Within TASK, an O vacancy with added N near the interface of monoclinic HfO2(001) on amorphous SiO2 (0.2 Å into the monoclinic HfO2 from interface 1) (remark: one site in one model; includes a wider rearrangement of the stack; the same calculation in HSE06 missed its lab check) is found to have a +3/+2 transition energy with respect to the valence-band top of monoclinic HfO2 of 1.16 eV, a +2/+1 transition energy with respect to the valence-band top of monoclinic HfO2 of 1.53 eV and a +1/-1 transition energy with respect to the valence-band top of monoclinic HfO2 of 2.11 eV.